First-principles data

Compound; Symmetry; System; Method; Remark; Result
V2Pd; P4/nmm; -; r2SCAN; -; "density of states within about 0.4 eV of the Fermi energy 0.895 states/eV per atom; shear modulus (VRH average) 52.79 GPa; modulus of elasticity (Hill average) 145.1 GPa; single-crystal elastic constant C11 266.0 GPa; single-crystal elastic constant C12 157.2 GPa; single-crystal elastic constant C13 159.5 GPa"
Al7Ag2La2Sr; #12; neutral interstitial H atom, 36 atoms/cell; HSE06; -; density of states within about 0.4 eV of the Fermi energy 0.342 states/eV per atom
MgSc2In; Cmcm; neutral Sc-on-In antisite, 32-atom cell; PBEsol; -; density of states within about 0.4 eV of the Fermi energy 0.968 states/eV per atom
In5Cu; #140; Au at the Cu position, 1/4 substitution; HSE06; -; density of states within about 0.4 eV of the Fermi energy 0.326 states/eV per atom
Cu6MnO8; I4/mmm; Al substituting for Cu, 1 in 12; r2SCAN; -; density of states within about 0.4 eV of the Fermi energy 0.217 states/eV per atom
Co2SrPAs; #107; Ir at the Co position, 1/10 substitution; r2SCAN; -; "density of states within about 0.4 eV of the Fermi energy 0.513 states/eV per atom; spin polarization near EF 21.46 %; total magnetic moment per cell 5.627 μB; maximum spin magnetic moment on a single atom 0.665 μB"
D022 Al3Nb; #139; Sn at the Al position (site 2 of 2), 1/27 substitution; MS-B86bl; -; density of states within about 0.4 eV of the Fermi energy 0.169 states/eV per atom
GaZnAu6Ba2; #166; -; r²SCAN+SOC; -; density of states within about 0.4 eV of the Fermi energy 0.403 states/eV per atom
SrLaRh2N2; P-4m2; neutral Sr vacancy, 24-atom cell; r²SCAN+D3(BJ)-ATM+SOC; doubtful; density of states within about 0.4 eV of the Fermi energy 0.379 states/eV per atom
AlHf3C2 MAX phase; -; neutral Al vacancy, 36 atoms/cell; r2SCAN; -; density of states within about 0.4 eV of the Fermi energy 0.303 states/eV per atom
W2Mo2Ir3Pt; Pmm2; neutral Pt-on-Mo antisite, 32-atom cell; PBEsol; -; density of states within about 0.4 eV of the Fermi energy 0.584 states/eV per atom
Nb4B2SnP; #187; neutral Sn self-interstitial, 32 atoms/cell; r2SCAN; -; density of states within about 0.4 eV of the Fermi energy 0.423 states/eV per atom
Co2SrGeP; #107; -; r2SCAN; -; density of states within about 0.4 eV of the Fermi energy 0.548 states/eV per atom
TaNbCo2Cu2; Cm; -; HSE06; -; density of states within about 0.4 eV of the Fermi energy 0.842 states/eV per atom
Ag3MnSe4; #121; -; r2SCAN; -; "density of states within about 0.4 eV of the Fermi energy 0.590 states/eV per atom; spin polarization near EF 41.87 %; maximum spin magnetic moment on a single atom 3.447 μB"
Ni4Co2FeMn; #115; -; MS-B86bl; -; "density of states within about 0.4 eV of the Fermi energy 0.802 states/eV per atom; spin polarization near EF -28.33 %; maximum spin magnetic moment on a single atom 3.420 μB"
ScZrSi; P4/nmm; neutral Sc vacancy, 24-atom cell; HISS; -; density of states within about 0.4 eV of the Fermi energy 0.502 states/eV per atom
MnMoV2; #225; -; LDA; -; density of states within about 0.4 eV of the Fermi energy 0.626 states/eV per atom
RuBr3; #193; neutral Br self-interstitial, 24 atoms/cell; BEEF-vdW; -; density of states within about 0.4 eV of the Fermi energy 0.624 states/eV per atom
FeZrBa2O6; #225; Sr at the Ba position, 1/6 substitution; PBEsol; -; "density of states within about 0.4 eV of the Fermi energy 0.318 states/eV per atom; spin polarization near EF -96.48 %; total magnetic moment per cell 6 μB; maximum spin magnetic moment on a single atom 1.615 μB"
Hf5TiC3N3; P3m1; B substituting for N (site 2 of 3), 1 in 9; HISS; -; density of states within about 0.4 eV of the Fermi energy 0.173 states/eV per atom
Zn2AuY4Mg; #166; neutral Y-on-Mg antisite, 32 atoms/cell; r²SCAN+SOC; -; density of states within about 0.4 eV of the Fermi energy 0.744 states/eV per atom
Rh4ZrHfMg2; #123; Ta at the Hf position, 1/4 substitution; rev-vdW-DF2; -; density of states within about 0.4 eV of the Fermi energy 0.390 states/eV per atom
ZrNi2Si2; I4/mmm; Fe substituting for Ni, 1 in 10; HSE12s; -; density of states within about 0.4 eV of the Fermi energy 0.355 states/eV per atom
AgAu6Mg; #187; -; MGGAC; -; density of states within about 0.4 eV of the Fermi energy 0.280 states/eV per atom
Hf3ZnO; Cmcm; In substituting for Zn, 1 in 6; vdW-DF-cx; -; density of states within about 0.4 eV of the Fermi energy 0.592 states/eV per atom
ZnPd4Ba2As3; #115; Pt at the Pd position (site 2 of 3), 1/16 substitution; HSE06; doubtful: the cells may differ in a second way, such as a distortion that only some of them made, so their differences needn't come from the stated change; density of states within about 0.4 eV of the Fermi energy 0.368 states/eV per atom
Sn7ZnIr4; #38; pair arrangement: intermediate; vdW-DF3-opt1; -; density of states within about 0.4 eV of the Fermi energy 0.517 states/eV per atom
Ni2InBiO6; #146; Sn at the Bi position, 1/4 substitution; r2SCAN; -; "density of states within about 0.4 eV of the Fermi energy 0.270 states/eV per atom; spin polarization near EF 54.90 %; total magnetic moment per cell 9.009 μB; maximum spin magnetic moment on a single atom 1.382 μB"
NbW3S6Se2; P3m1; -; r²SCAN-L; -; density of states within about 0.4 eV of the Fermi energy 0.211 states/eV per atom
Zr3HfCN2; #5; -; PBEsol; -; density of states within about 0.4 eV of the Fermi energy 0.502 states/eV per atom
L12 Ni3Fe; Pm-3m; Ge substituting for Ni, 1 in 24; PBEsol; -; "density of states within about 0.4 eV of the Fermi energy 0.944 states/eV per atom; spin polarization near EF -61.38 %; maximum spin magnetic moment on a single atom 2.898 μB"